DFT results

## the gas-phase addition WO2Cl2 + Si2H6 → W(SiH3O)2Cl2
ωB97M-V//ωB97X-D3(BJ) results
remark: not checked against measurements; spin-contaminated; strong spin-orbit coupling is left out
enthalpic barrier at 298 K from infinitely separated reactants along the singlet reaction path: 201.8 kJ/mol

## gas-phase reaction IrHF5 → IrF4 + HF
PBE0-D3(BJ) results
remark: not checked against measurements; a lower saddle may have been missed
enthalpy of activation at 298 K (one step): 76.6 kJ/mol
entropy change from reactants to transition state at 298 K and 1 bar, one step: 13 J/(mol K)

## gas-phase reaction SnH3(NEtMe) → SnH4 + MeN=CHMe
r2SCAN-D4//PBE0-D3(BJ) results
remark: not checked against measurements
enthalpy of activation at 298 K (one step): 228.9 kJ/mol

## gas-phase silylation reaction MoO2F2 + SiHCl3 → MoO2(SiCl3)F + HF
r2SCAN-D4//ωB97X-D3(BJ) results
remark: not checked against measurements
enthalpic barrier at 298 K from infinitely separated reactants along the singlet reaction path: 169.0 kJ/mol

## abstraction reaction YCl3 + H → YCl2 + HCl in the gas phase
ωB97M-V//ωB97X-D3(BJ) results
remark: this method missed its lab check on activation energies; the saddle lies below the separated products
Δ‡H at 298 K (doublet PES, referenced to separated reactants): 59.2 kJ/mol

## the gas-phase protolysis AlF3 + H2O2 → Al(OOH)F2 + HF
ωB97M-V//ωB97X-D3(BJ) results
remark: this method missed its lab check on activation energies; the saddle lies below the separated products
enthalpic barrier at 298 K from infinitely separated reactants along the singlet reaction path: -5.9 kJ/mol

## the gas-phase reaction SiMeCl3 + H2O → SiMeCl2(OH) + HCl
ωB97M-V//PBE0-D3(BJ) results
remark: not checked against measurements; the barrier from the reactants' complex may be much higher
enthalpy of activation, ΔH‡, at T = 298 K for a single step, with separated reactants as the zero of enthalpy: 74.4 kJ/mol
one-step Gibbs activation energy at 298 K and 1 bar with respect to the free reactants: 118 kJ/mol
one-step Gibbs activation energy at 500 K and 1 bar with respect to the free reactants: 149 kJ/mol
one-step Gibbs activation energy at 700 K and 1 bar with respect to the free reactants: 179 kJ/mol

## gas-phase reaction PH2(NEtMe) → PH3 + MeN=CHMe
ωB97M-V//PBE0-D3(BJ) results
remark: not checked against measurements
enthalpy of activation at 298 K (one step): 335.6 kJ/mol
one-step Gibbs energy of the transition state relative to the reactants at 298 K and 1 bar: 337 kJ/mol
one-step Gibbs energy of the transition state relative to the reactants at 500 K and 1 bar: 338 kJ/mol
one-step Gibbs energy of the transition state relative to the reactants at 700 K and 1 bar: 338 kJ/mol

## the gas-phase reaction Zn(NHtBu)2 → Zn(NH2)(NHtBu) + Me2C=CH2
ωB97M-V//PBE0-D3(BJ) results
remark: not checked against measurements
enthalpy of activation at 298 K (one step): 271.2 kJ/mol
one-step Gibbs energy of the transition state relative to the reactants at 298 K and 1 bar: 270 kJ/mol
one-step Gibbs energy of the transition state relative to the reactants at 500 K and 1 bar: 269 kJ/mol
one-step Gibbs energy of the transition state relative to the reactants at 700 K and 1 bar: 268 kJ/mol

## gas-phase reaction Co(MeCp)(cod) + H2 → CoH(cod) + MeCpH, cod: 1,5-cyclooctadiene
ωB97M-V//PBE0-D3(BJ) results
remark: not checked against measurements; spin-contaminated; the products need a change of spin; oxidative addition wasn't searched
enthalpy of activation, ΔH‡, at T = 298 K for a single step, with separated reactants as the zero of enthalpy: 229.7 kJ/mol
one-step Gibbs activation energy at 298 K and 1 bar with respect to the free reactants: 259 kJ/mol
one-step Gibbs activation energy at 500 K and 1 bar with respect to the free reactants: 281 kJ/mol
one-step Gibbs activation energy at 700 K and 1 bar with respect to the free reactants: 304 kJ/mol

## gas-phase ligand-exchange reaction GeCl4 + Al(CH3)3 → GeCl3CH3 + Al(CH3)2Cl
r2SCAN-D4//ωB97X-D3(BJ) results
remark: not checked against measurements
enthalpic barrier at 298 K from infinitely separated reactants along the singlet reaction path: 39.0 kJ/mol

## gas-phase reaction HfCp(OiPr)3 → HfCp(OH)(OiPr)2 + propene
ωB97M-V//PBE0-D3(BJ) results
remark: not checked against measurements
enthalpy of activation at 298 K (one step): 263.3 kJ/mol
one-step Gibbs energy of the transition state relative to the reactants at 298 K and 1 bar: 261 kJ/mol
one-step Gibbs energy of the transition state relative to the reactants at 500 K and 1 bar: 259 kJ/mol
one-step Gibbs energy of the transition state relative to the reactants at 700 K and 1 bar: 257 kJ/mol

## gas-phase oxidative addition Ru(C2H5)Cp(CO) + HI → RuH(C2H5)CpI(CO)
ωB97M-V//ωB97X-D3(BJ) results
remark: this method missed its lab check on activation energies
enthalpic barrier at 298 K from infinitely separated reactants along the singlet reaction path: 18.3 kJ/mol

## gas-phase reaction ZnF2 + NH3 → ZnF(NH2) + HF
ωB97M-V//PBE0-D3(BJ) results
remark: not checked against measurements; the saddle lies below the separated products; the reactants first form a complex; the barrier from the reactants' complex may be much higher
enthalpy of activation, ΔH‡, at T = 298 K for a single step, with separated reactants as the zero of enthalpy: -9.2 kJ/mol
one-step Gibbs activation energy at 298 K and 1 bar with respect to the free reactants: 29 kJ/mol
one-step Gibbs activation energy at 500 K and 1 bar with respect to the free reactants: 56 kJ/mol
one-step Gibbs activation energy at 700 K and 1 bar with respect to the free reactants: 82 kJ/mol

## gas-phase Si2H6 activation by Pt(CH3)2(CO) through oxidative addition to yield Pt(SiH3)2(CH3)2(CO)
r2SCAN-D4//ωB97X-D3(BJ) results
remark: the same calculation in ωB97M-V missed its lab check on activation energies
enthalpic barrier at 298 K from infinitely separated reactants along the singlet reaction path: -56.2 kJ/mol

## gas-phase reaction Al(CH3CH(CH3)O)(CH3)2 + SiH3NHSiH3 → Al(CH3CH(CH3)O)(N(SiH3)2)(CH3) + CH4, second reactant: a molecular model of an imide bridge; surface modeled: silicon nitride
r2SCAN-D4//ωB97X-D3(BJ) results
remark: not checked against measurements
enthalpic barrier at 298 K from infinitely separated reactants along the singlet reaction path: -3.1 kJ/mol